With r²SCAN+rVV10, for the best-conducting or the mean polarisation, we obtain for AcTe$_{2}$S (Cmcm, no. 63) an E$_{pl}$ of the lowest plasmon mode (best-conducting or average polarization) of 3.39 eV.
Calculations on Y$_{2}$RuIn (P4/mmm, no. 123) with r²SCAN, for the best-conducting or the mean polarisation (remark: above a zero of ε1 at 1.06 eV that is too damped to count) yield an E$_{pl}$ of the lowest plasmon mode (best-conducting or average polarization) of 12.26 eV.
With r²SCAN+rVV10, for the best-conducting or the mean polarisation, we obtain for BaNiN (P4$_{2}$/mmc, no. 131) an E$_{pl}$ of the lowest plasmon mode (best-conducting or average polarization) of 16.14 eV.
Calculations on Li$_{3}$Zn (R-3m, no. 166) with r²SCAN, for the best-conducting or the mean polarisation yield an E$_{pl}$ of the lowest plasmon mode (best-conducting or average polarization) of 2.89 eV.
Calculations on Ti3Te (Pm-3n) with r²SCAN+rVV10, for the best-conducting or the mean polarisation yield an E$_{pl}$ of the lowest plasmon mode (best-conducting or average polarization) of 19.33 eV.
With r²SCAN, for the best-conducting or the mean polarisation, we obtain for Hf2HgB2Te (P3m1) (wavelength: 1064, thickness: 10) an E$_{pl}$ of the lowest plasmon mode (best-conducting or average polarization) of 18.52 eV.
With r²SCAN, for the best-conducting or the mean polarisation, we obtain for TiHCl (Pmmn) an E$_{pl}$ of the lowest plasmon mode (best-conducting or average polarization) of 3.52 eV.
Calculations on NiAs-type cobalt monoantimonide with r²SCAN, for the best-conducting or the mean polarisation (remark: above a zero of ε1 at 2.11 eV that is too damped to count) yield an E$_{pl}$ of the lowest plasmon mode (best-conducting or average polarization) of 18.57 eV.
With PBEsol, for the best-conducting or the mean polarisation, we obtain for Au$_{2}$Ga$_{2}$Sb (I4/mmm, no. 139) (wavelength: 633, thickness: 10) an E$_{pl}$ of the lowest plasmon mode (best-conducting or average polarization) of 14.73 eV.
With PBE, for the best-conducting or the mean polarisation, we obtain for Mg$_{2}$Hg$_{2}$In (I4mm, no. 107) (wavelength: 250, thickness: 10) an E$_{pl}$ of the lowest plasmon mode (best-conducting or average polarization) of 9.36 eV.
With r²SCAN+rVV10, for the best-conducting or the mean polarisation, we obtain for BaCdBiAs (I4/mmm, no. 139) (remark: above a zero of ε1 at 1.76 eV that is too damped to count) an E$_{pl}$ of the lowest plasmon mode (best-conducting or average polarization) of 11.83 eV.
With PBEsol, for the best-conducting or the mean polarisation, we obtain for CaPdP (P-6m2, no. 187) (wavelength: 800, thickness: 10) an E$_{pl}$ of the lowest plasmon mode (best-conducting or average polarization) of 3.54 eV and a photon energy for an interband contribution of 1 to the imaginary permittivity (light polarized along the best-conducting direction or polarization-averaged) of 0.61 eV.
Calculations on MgAgAl (Imma, no. 74) with r²SCAN, for the best-conducting or the mean polarisation yield an E$_{pl}$ of the lowest plasmon mode (best-conducting or average polarization) of 11.81 eV.
Calculations on Mo2Ga2C (P63/mmc) with r²SCAN, for the best-conducting or the mean polarisation yield an E$_{pl}$ of the lowest plasmon mode (best-conducting or average polarization) of 19.10 eV.
Calculations on Li$_{2}$MgSb (F-43m, no. 216) with r²SCAN, for the best-conducting or the mean polarisation yield an E$_{pl}$ of the lowest plasmon mode (best-conducting or average polarization) of 2.19 eV.
Calculations on ScIr$_{3}$C (Pm-3m, no. 221) with r²SCAN, for the best-conducting or the mean polarisation yield an E$_{pl}$ of the lowest plasmon mode (best-conducting or average polarization) of 14.20 eV.